Simulation summary

Calculations on a free-standing (110) film of 2 cation layers cut from tetragonal (P42/nmc) Hf0.5Zr0.5O2 (indexed on a 3.6 × 3.6 × 5.2 Å cell, Hf and Zr in alternate planes, in-plane lattice relaxed, with areas as cut, bare, held to its symmetry) with r2SCAN+rVV10 (remark: not checked against measurements; the film left that phase as it relaxed, and what it became depends on the search) yield a d_1,2 (cation layers numbered from the surface, mean of both surfaces) of 2.591 Å.

Calculations on ruthenium substituting for nickel at the Σ9 (221)[1-10] symmetric tilt grain boundary in CsCl-type NiAl (area per solute atom of 0.74 nm²) with r2SCAN (remark: not checked against measurements; the cut leaves faces that lie above the crystal's plain ones) yield an effect of solute on work of separation, per solute atom, Rice-Wang (positive = cohesion-enhancing, negative = embrittling), ground-state solute site on either fracture surface of -0.13 eV, a W<sub>sep</sub>(segregated) − W<sub>sep</sub>(clean), solute at the lowest-energy site on either fracture surface of -0.03 J m⁻² and a surface segregation energy from a substitutional site in bulk NiAl, solute at its most stable site on either fracture surface (negative if bound) of -0.06 eV.

With ωB97M-V with measured sublimation enthalpies, we obtain for the reaction 1/2 [RhCl3]2(g) + 3/2 H2(g) → Rh(s) + 3 HCl(g) (remark: this method missed its lab check) a change in enthalpy on reaction, ΔH, at 298 K of -2.60 eV.

Calculations on an O atom (bonded to 2 In and 2 Zn; 3.77 Å from the defect) at interstitial H (charge -1; as H on metal; nearest metals Ga at 1.6 Å, Zn at 1.8 Å, Ga at 3.0 Å, Zn at 3.2 Å and Ga at 3.3 Å) in a-InGaZnO<sub>4</sub> (low density, 5.24 g/cc) with HSE06 on r2SCAN geometries (remark: such values missed their lab check; a learned potential made the glass; usually not the lowest form at this charge) yield a ¹⁷O quadrupole coupling constant (C_Q) of 2.31 MHz.

With PBE0-D3(BJ) on r2SCAN+rVV10 geometries, we obtain for one H2 molecule in H-free amorphous silicon oxycarbide with 9 at.% C (Si<sub>42</sub>C<sub>10</sub>O<sub>64</sub> model) (at one cell's limiting aperture, a ring window of 9 Si and 9 O atoms, centered 2.41 Å from the closest atom of the undeformed glass, nearest contact H–O 2.11 Å) (remark: not checked against measurements; the glass is a bond-switching model) a permeation barrier (highest point on the lowest-barrier path through the glass, relative to the free gas) of 0.05 eV and a bottleneck energy of the easiest diffusion path through the glass, relative to the most stable site of 0.20 eV.

Calculations on the gas-phase ligand exchange PtCl2(CO)2 + SiH(CH3)3 → PtHCl(CO)2 + SiCl(CH3)3 with ωB97X-D3(BJ) yield a singlet TS entropy relative to isolated reactants (T = 298 K, p = 1 bar) of -163.0 J/(mol K) and a ΔZPVE from the separated reactants to the singlet TS of 2.9 kJ/mol.

Calculations on an isolated pair of neutral S and Mn atoms (lowest electronic state found, relative to the separate atoms) with scalar-relativistic MP2 (remark: not checked against measurements) yield a pair potential V(r) at r = 0.2 Å of 7684.3 eV, a pair potential V(r) at r = 0.25 Å of 4898.6 eV, a pair potential V(r) at r = 0.3 Å of 3205.9 eV, a pair potential V(r) at r = 0.35 Å of 2179.6 eV, a pair potential V(r) at r = 0.4 Å of 1531.4 eV and a pair potential V(r) at r = 0.45 Å of 1103.1 eV.

With r2SCAN+rVV10, we obtain for an O atom (in C4H12NO3Si; bonded to H and O; donating an H bond to O) of the adsorbed product of the step O-SiMe2(NMe2)* + O3 → O-SiMe(NMe2)(CH2-OOOH)* (earlier: SiMe2(NMe2)2 binds at O-H and loses NMe2 as HNMe2) on SiO<sub>2</sub>(101) (α-cristobalite, single SiOH: 4.9 nm⁻²) (coverage 0.61 × 10¹⁴ cm⁻²) (remark: the product may have lower forms) a bonded O–H distance of 0.98 Å, an oxygen–oxygen bond length of 1.40 Å, a H···O hydrogen-bond length (as donor) of 2.01 Å and a z − z(top heavy atom of the adsorbate-free surface) of 1.1 Å.

With B2GP-PLYP-D3(BJ)//ωB97X-D3(BJ), we obtain for WSCl<sub>2</sub>⁺ formation from gas-phase WSCl<sub>3</sub> (e⁻ + WSCl<sub>3</sub> → WSCl<sub>2</sub>⁺ + Cl + 2e⁻) (remark: not checked against measurements) an E<sub>th</sub> (thermochemical, 0 K) of 12.13 eV.

Calculations on W(CO)<sub>2</sub>(N<sub>2</sub>)⁻ formation through loss of neutral CO in DEA to gaseous W(CO)<sub>3</sub>(N<sub>2</sub>) with ωB97M-V//ωB97X-D3(BJ) (remark: not checked against measurements) yield an E<sub>th</sub> (thermochemical, 0 K) of 0.80 eV.

With transition-state theory on rev-vdW-DF2//r2SCAN+rVV10, we obtain for the reaction [CH3S]* + Hf(NMe2)4 → NMe2* + [CH3S]Hf(NMe2)3 (Hf(NMe2)4 = tetrakis(dimethylamido)hafnium) at a full inhibitor layer of methanethiol (bound by MeSH → CH3S* + ½ H2; 8.1 per nm²) on bare (110) face of tungsten (lateral cell area 1.48 nm², under 10 Pa of gas) (remark: not checked against measurements; from a constrained structure, not a true saddle; the final products' energy is unknown; with estimated vibrations) a log10 of the net turnover frequency in s⁻¹ at 150 °C, neglecting competing reactions of -62.9, a log10 of the net turnover frequency in s⁻¹ at 250 °C, neglecting competing reactions of -52.2 and a log10 of the net turnover frequency in s⁻¹ at 350 °C, neglecting competing reactions of -44.9.

With harmonic transition-state theory on r2SCAN+rVV10//rev-vdW-DF2, we obtain for the elementary step Al(CH<sub>3</sub>)BrCl* → Al(CH<sub>3</sub>)Br* + Cl* on the Al-terminated (110) surface of γ-TiAl (remark: the same calculation in rev-vdW-DF2 missed its lab check on barriers; the slab's lower magnetic state isn't used) a 200 °C forward rate constant, log10(k/s⁻¹) of 10.1, a 300 °C forward rate constant, log10(k/s⁻¹) of 10.5, a 400 °C forward rate constant, log10(k/s⁻¹) of 10.9, a log10 of the reverse rate constant in s⁻¹ at 300 °C, per site at unit coverages of 12.0 and a base-10 logarithm of the reactive sticking coefficient at 300 °C of 0.0.

With r2SCAN-D4//ωB97X-D3(BJ), we obtain for the vapor-phase ligand metathesis of RuCl2(CO)3 with AlH3 giving RuHCl(CO)3 and AlH2Cl (remark: not checked against measurements) a reaction enthalpy ΔH<sub>r</sub> (298 K) of -141.5 kJ/mol.

With LAK on r2SCAN geometries, we obtain for an O atom (bonded to 1 In and 2 Ga; 2.54 Å from the defect) at an O vacancy holding two H (charge 0; as two H on metals; the missing O was bonded to 2 In, 1 Ga and 1 Zn; nearest metals In at 1.6 Å, Ga at 1.8 Å, Zn at 2.7 Å, In at 3.3 Å and Ga at 3.8 Å) in amorphous InGaZnO_x (In/Ga/Zn molar ratio 1/3/2) (remark: such values missed their lab check; a learned potential made the glass; the structure isn't a minimum in HSE06; includes a lasting rearrangement of the glass) a ¹⁷O quadrupole coupling constant (C_Q) of -3.43 MHz.

With dielectric-dependent range-separated hybrid r2SCAN, we obtain for S_Ti in free-standing monolayer TiS<sub>3</sub> (remark: such values missed their lab check) a donor level (+/0) above E<sub>v</sub> of 0.16 eV, a donor level (+/0) below E<sub>c</sub> of 1.35 eV, a charge-state transition energy E(+1/0) on the absolute vacuum scale of -5.87 eV, an acceptor level (0/-) above E<sub>v</sub> of 1.53 eV, an acceptor level (0/-) below E<sub>c</sub> of -0.03 eV and a charge-state transition energy E(0/-1) on the absolute vacuum scale of -4.49 eV.

With ωB97M-V//ωB97X-D3(BJ), we obtain for the gas-phase dissociation Cu(acac)(PH3) → Cu(PH3) + acac (acac: acetylacetonato) (remark: not checked against measurements) a D_0 of 4.29 eV.